First-principles data

- Ni8In2P (P4/mmm): DFT-PBEsol electronic density of states near the Fermi level (within about 0.4 eV) 0.848 states/eV per atom
- Sc4NiCu2Ga (R-3m): DFT-r2SCAN electronic density of states near the Fermi level (within about 0.4 eV) 0.646 states/eV per atom
- rutile-type iridium(IV) oxide: DFT-PBEsol electronic density of states near the Fermi level (within about 0.4 eV) 0.462 states/eV per atom
- PdCu7 (Fm-3m), Ni substituting for Pd, 1 in 4: DFT-r2SCAN electronic density of states near the Fermi level (within about 0.4 eV) 0.282 states/eV per atom
- Sc3Rh4Ga (R-3m), neutral missing Ga atom, 32-atom supercell: DFT-HSE06 electronic density of states near the Fermi level (within about 0.4 eV) 0.236 states/eV per atom
- ordered Hf0.5Zr1.5SnN (P3m1), neutral Zr on the Hf site, 32-atom supercell: DFT-PBEsol (remark: doubtful) electronic density of states near the Fermi level (within about 0.4 eV) 0.470 states/eV per atom
- ZrIr2In (P4/mmm), substitutional Y on the Zr site, sublattice concentration 1/8: DFT-HSE06 electronic density of states near the Fermi level (within about 0.4 eV) 0.266 states/eV per atom
- Ti3WAl2 (P4/mmm): optB88-vdW electronic density of states near the Fermi level (within about 0.4 eV) 0.755 states/eV per atom
- Zr2MoCu (Fm-3m): HSEsol electronic density of states near the Fermi level (within about 0.4 eV) 0.576 states/eV per atom
- YScCu (P31m), neutral missing Sc atom, 27-atom supercell: DFT-r2SCAN electronic density of states near the Fermi level (within about 0.4 eV) 0.845 states/eV per atom
- Hf3Ti2Ge3 (P6_3/mcm), substitutional Si on the Ge site, sublattice concentration 1/12: DFT-PBEsol electronic density of states near the Fermi level (within about 0.4 eV) 0.554 states/eV per atom
- Si11C (P-4m2), neutral Cu interstitial defect, 48-atom supercell: GFN1-xTB (tight binding) electronic density of states near the Fermi level (within about 0.4 eV) 0.194 states/eV per atom